Formula, Space group, System, Method, V/N [Å³/atom]
InAlBSb3, No. 31, -, DFT-r2SCAN, 26.9
Ni2ZnGe, No. 225, -, DFT-PBEsol, 11.7
Co4PdPt3, I4/mmm, -, EAM (force field), 12.9
ZrSSe, Pnma, -, DFT-HSE06, 21.6
NaBeP, No. 129, -, DFT-r2SCAN, 15.6
ordered Sc0.5Ga0.5N, No. 166, at 7.5 GPa, DFT-r2SCAN, 10.1
ordered Zr0.5Hf0.5N, No. 59, -, DFT (LDA), 11.3
Au2ZnGeSe4, I-4, -, DFT (LDA), 23.4
1T-VS2, -, -, r2SCAN+rVV10, 17.6
Fe3GaSn2, No. 191, -, DFT-HSE06, 17.9
La2YSc, Pmmm, -, rev-vdW-DF2, 31.4
ordered Mg0.25Zn0.75S, No. 115, -, DFT-PBEsol, 20.0